Calculated properties

Crystal & Space group & Functional & ρ$_{calc}$ [g/cm3] & Decomposition energy (negative if stable) [meV per atom] & E$_{coh}$ [eV per atom] & Electronic density of states at the Fermi level N(E$_{F}$) [per eV per atom] \\
\hline
tetragonal Cs1 Ir1 Si1 & No. 129 & PBE & 5.46 & 55 & 4.60 & 0.51 \\